DFT results

At the PBEsol level, NiPt2Mn3Fe2 (#38) shows a ρ_calc of 12.32 g cm⁻³, a ⟨dNN⟩ of 2.484 Å, a unit cell dimension a of 3.199 Å, a b-axis lattice constant of 5.482 Å, a unit cell dimension c of 11.15 Å and a Mn-site bond length averaged over the 13 nearest neighbours of 2.654 Å.
According to r2SCAN, Al7P2As3Bi2 (R3m) has a ρ_calc of 4.332 g cm⁻³, a ⟨dNN⟩ of 2.471 Å, a unit cell dimension a of 4.096 Å, a unit cell dimension c of 70.72 Å and a Bi-site bond length averaged over the 4 nearest neighbours of 2.649 Å.
At the r2SCAN level, Ga3Co4Cr (#47) (remark: doubtful) shows a ρ_calc of 8.788 g cm⁻³, a ⟨dNN⟩ of 2.447 Å, a unit cell dimension a of 2.933 Å, a b-axis lattice constant of 4.003 Å, a unit cell dimension c of 7.997 Å and a Cr-site bond length averaged over the 8 nearest neighbours of 2.495 Å.
At the r2SCAN level, MgIrRuFeC (Pmmm) (remark: not the ground state) shows a ρ_calc of 9.980 g cm⁻³, a ⟨dNN⟩ of 2.152 Å, a unit cell dimension a of 3.890 Å, a b-axis lattice constant of 4.058 Å, a unit cell dimension c of 4.063 Å and a Fe-site bond length averaged over the 2 nearest neighbours of 1.945 Å.